DFT results

NpIr5P2 (No. 71), recoil-free γ-ray resonance absorption by neptunium-237 by DFT (r2SCAN) -> Np Mössbauer shift δ (w.r.t. NpAl2) 2 mm/s